First-principles data

Tl3VO4 in Imm2 / G0W0 with the Bethe-Salpeter equation (from r²SCAN) / energy of the lowest-lying direct excitonic state at the G₀W₀+BSE level 3.51 eV / computed electron–hole binding energy counted in the optical gap E_opt 0.50 eV
MgAl2H8 in P2 / G0W0 with the Bethe-Salpeter equation (from r²SCAN) / energy of the lowest-lying direct excitonic state at the G₀W₀+BSE level 5.25 eV / computed electron–hole binding energy counted in the optical gap E_opt 0.64 eV
B2BaO6Si in P1, triclinic / G0W0 with the Bethe-Salpeter equation (from r²SCAN) / energy of the lowest-lying direct excitonic state at the G₀W₀+BSE level 8.16 eV / computed electron–hole binding energy counted in the optical gap E_opt 0.89 eV
Y2O2BrCl in R3m / G0W0 with the Bethe-Salpeter equation (from r²SCAN) / energy of the lowest-lying direct excitonic state at the G₀W₀+BSE level 5.95 eV / computed electron–hole binding energy counted in the optical gap E_opt 0.70 eV
BrCs2H in R-3m, rhombohedral / G0W0 with the Bethe-Salpeter equation (from r²SCAN) / energy of the lowest-lying direct excitonic state at the G₀W₀+BSE level 4.63 eV / computed electron–hole binding energy counted in the optical gap E_opt 1.04 eV
La2LiO6Ta in C2/m, monoclinic / G0W0 with the Bethe-Salpeter equation (from r²SCAN) / energy of the lowest-lying direct excitonic state at the G₀W₀+BSE level 5.74 eV / computed electron–hole binding energy counted in the optical gap E_opt 0.46 eV
O2RbY in R-3m, rhombohedral / G0W0 with the Bethe-Salpeter equation (from r²SCAN) / energy of the lowest-lying direct excitonic state at the G₀W₀+BSE level 5.62 eV / computed electron–hole binding energy counted in the optical gap E_opt 0.58 eV
B2Be2O5 in Cmc21, orthorhombic / G0W0 with the Bethe-Salpeter equation (from r²SCAN) / energy of the lowest-lying direct excitonic state at the G₀W₀+BSE level 10.44 eV / computed electron–hole binding energy counted in the optical gap E_opt 0.89 eV